formula & space group & functional & result \\
\hline
PtTa$_{3}$N & Pm$\bar{3}$m, #221 & SevenNet-0 (machine-learned potential) & shear modulus (Hill average) 69.92 GPa; Young's modulus (Hill average) 192.2 GPa; elastic constant C11 401.7 GPa; elastic constant C12 180.7 GPa; elastic constant C44 51.03 GPa; Poisson's ratio (Hill average) 0.374 \\
Fe$_{4}$As$_{3}$PTe$_{4}$ & P1, #1 & MACE-MPA-0 (machine-learned potential) & shear modulus (Hill average) 73.47 GPa; Young's modulus (Hill average) 163.4 GPa; highest zone-centre vibration of the computed cell 311.7 cm⁻¹; energy of mixing from FePTe and FeAsTe in the P21/c structure 3.859 meV/atom; Poisson's ratio (Hill average) 0.112; longitudinal speed of sound in a polycrystal 4.637 km/s \\
ordered LiSn$_{0.5}$Ge$_{0.5}$Se$_{0.5}$S$_{1.5}$ & Cm, #8 & SevenNet-l3i5 (machine-learned potential) & shear modulus (Hill average) 12.10 GPa; Young's modulus (Hill average) 31.00 GPa; highest zone-centre vibration of the computed cell 356.2 cm⁻¹; Poisson's ratio (Hill average) 0.281; longitudinal speed of sound in a polycrystal 3.424 km/s; transverse speed of sound in a polycrystal 1.890 km/s \\
Zn$_{3}$Au$_{2}$CuPd$_{6}$ & Cmmm, #65 & MACE-MPA-0 (machine-learned potential) & shear modulus (Hill average) 45.12 GPa; Young's modulus (Hill average) 122.2 GPa; highest zone-centre vibration of the computed cell 189.4 cm⁻¹; energy of mixing from Pd2AuZn and Pd2CuZn in the P4/mmm structure 10.51 meV/atom; Poisson's ratio (Hill average) 0.355; longitudinal speed of sound in a polycrystal 4.121 km/s \\
PtMgAs & F$\bar{4}$3m, #216 & PET-OMat-S (machine-learned potential) & shear modulus (Hill average) 19.35 GPa; Young's modulus (Hill average) 54.29 GPa; elastic constant C11 107.2 GPa; elastic constant C12 85.60 GPa; elastic constant C44 28.62 GPa; Poisson's ratio (Hill average) 0.403 \\
BiIn$_{4}$Sb$_{3}$ & P$\bar{4}$3m, #215 & DFT (PBEsol) & shear modulus (Hill average) 18.77 GPa; Young's modulus (Hill average) 48.82 GPa; highest zone-centre vibration of the computed cell 169.0 cm⁻¹; energy of mixing from InSb and InBi in the F-43m structure 3.712 meV/atom; Poisson's ratio (Hill average) 0.300; longitudinal speed of sound in a polycrystal 3.297 km/s \\
ZnAgAsO$_{4}$ & I$\bar{4}$, #82 & MACE-MPA-0 (machine-learned potential) & shear modulus (Hill average) 20.14 GPa; Young's modulus (Hill average) 53.35 GPa; elastic constant C11 77.54 GPa; elastic constant C12 46.55 GPa; elastic constant C13 38.67 GPa; elastic constant C33 60.04 GPa \\
Ge$_{3}$C & P6$_{3}$mc, #186 & PET-MAD-S 1.6 (machine-learned potential) & shear modulus (Hill average) 59.34 GPa; Young's modulus (Hill average) 147.5 GPa; elastic constant C11 165.7 GPa; elastic constant C12 50.10 GPa; elastic constant C13 50.63 GPa; elastic constant C33 235.1 GPa \\